DFT results

| Compound | Space group | Case | Theory | Remark | Net magnetic moment [μB per atom] | expt. |
|---|---|---|---|---|---|---|
| FeRh2Ge | Fm-3m | same cell size and shape as FeCo2Ge | DFT (LDA) | - | 0.8 | unstrained FeRh2Ge (phase not stated): saturation moment per atom 0.547 μB (77 K, in 3 kOe) |
| Fe2Ni | Immm | +2% biaxial strain parallel to (010) | AM05 | - | 2.0 | - |
| MoCo5Al2 | R-3m | - | DFT (LDA) | doubtful: the run may have ended in a false, metastable or unconverged electronic or spin state | 0.2 | - |
| FeMnNi3 | Cmcm | at 2.5 GPa | DFT (r2SCAN) | - | 1.8 | - |
| D03 Fe3Al | - | uniaxially strained by -3.6% along [111] | hybrid DFT (HSE06) | doubtful: the cells may be in different spin or electronic states, so their differences needn't come from the stated change | 2.0 | unstrained Fe3Al (Fm-3m): saturation moment per atom 1.3 μB |
| W2Fe3Si | P63/mmc | magnetic configuration: parallel | WC | - | 0.7 | - |
| WCoFe6 | Fmmm | - | hybrid DFT (HSE06) | - | 2.1 | - |
| Hf2VS2Se4 | P-3m1 | +1.6% uniaxial strain along [0001], other dimensions held | HSE06+D3(BJ) | - | 0.1 | - |
| CaEuFe4Si4 | Cmmm | -3% biaxial strain in the (010) plane | AM05+U | - | 1.0 | - |
| Ni5Cu7 | P3m1 | +2.4% biaxial strain in the (0001) plane | DFT (PBEsol) | - | 0.2 | - |
| MnBiNO | P4/nmm | at 12 GPa | rSCAN | - | 0.8 | - |
| Ba2CuFeO3S | P4/nmm | -2.4% biaxial strain parallel to (100) | mBEEF | - | 0.6 | - |
| Fe6CN2 | P-31m | at 20 GPa | OFR2 | - | 0.8 | - |
| CoPt7 | I4/mmm | - | vdW-DF2 | - | 0.4 | - |
| Fe6SiGe | P4/mmm | spins ferromagnetic | PBEsol+SOC | - | 1.2 | - |
| CoCu2Al2 | I4/mmm | - | DFT (PBEsol) | - | 0.3 | - |
| Fe3Pd3Co2 | Pmmm | - | BEEF-vdW | - | 1.6 | - |
| Mn3Sn | Fm-3m | - | AM05 | not the ground state | 2.4 | - |
| Fe7Pb | I4/mmm | - | SCAN | - | 2.3 | - |
| RbPrS2 | R-3m | -0.75% biaxial strain parallel to (0001) | DFT (PBEsol) | - | 0.5 | - |
| Cd2CuC10N4O8H14Cl4 | P-1 | - | DFT (r2SCAN) | - | 0.0 | - |
| MoTlOCl4 | C2 | uniaxially strained by +2% along [001] | DFT (r2SCAN) | - | 0.1 | - |
| CoCu5 | C2/m | same cell size and shape as CoNi5 | MS2 | - | 0.3 | - |
| MnFe2Pt2Co5 | P4mm | - | r²SCAN+rVV10 | - | 1.9 | - |